Computed values

When Sc2ZnGeN4 (#82) (+2.4% isotropic strain within the (110) plane) is calculated with r2SCAN+D3(BJ)-ATM, the computed band gap is 3.0 eV.

We ran GGA-PBEsol on ScPtP (#187) and found that its density of states within about 0.2 eV of the Fermi level is 0.414 states/eV per atom, its mean Fermi velocity is 5.305 10⁵ m/s, its shear modulus (Hill average) is 46.15 GPa, its Young's modulus (Hill average) is 125.2 GPa, its elastic constant C11 is 281.6 GPa and its elastic constant C12 is 215.8 GPa.

When GaAsS4 (#82) is calculated with HSE06, the computed band gap is 2.9 eV.

When Ca2Au3Si (R-3m) is calculated with GGA-PBEsol, the phonon-limited resistivity at 300 K is 17 μΩ cm.